Calculated properties

compound & space group & system & functional & remark & result \\
\hline
orthorhombic Pt$_2$Se$_2$Y$_7$ & Imm2, no. 44 & neutral $\mathrm{Vac_{Pt}}$, 33-atom cell, chemical potentials of the pure elements & OFR2 & doubtful: it includes the strain energy of another functional's geometry & formation energy 3.68 eV \\
BaSr & Fd-3m & - & GGA-PBEsol & - & formation energy 0.01 eV/atom \\